Computed values

We ran r2SCAN+D3(BJ)+SOC on Ga₄Ir₅Nb (P4/mmm) (remark: doubtful: it includes the strain energy of another functional's geometry) and found that its enthalpy of formation is -0.5 eV per atom. When an ultrathin sheet of SbVS₄ (P2/m) (1 layer thick) is calculated with r2SCAN+rVV10 (remark: doubtful: it includes the strain energy of another functional's geometry), the enthalpy of formation is -0.6 eV per atom.